DFT results

At the r2SCAN on HSE06 geometries level, a Ti_Hf-C_O pair in polar orthorhombic HfO2 (space group Pca21) (charge +1, spin 1/2, on the O site with 3 Hf at a mean 2.10 Å, about C1 symmetry, nucleus: Hf with 7 O at 2.04 to 2.42 Å, 3.23 Å from the atom with the most spin) (remark: hardly checked against measurements for such a metal; this charge is never the stable one; the electron may be partly the host's own; the isotropic part lacks core polarization) shows an isotropic component of the ¹⁷⁷Hf hyperfine tensor of 24.8 MHz and an axial part (A∥ − A_iso)/2 of the ¹⁷⁷Hf hyperfine tensor of 1.34 MHz.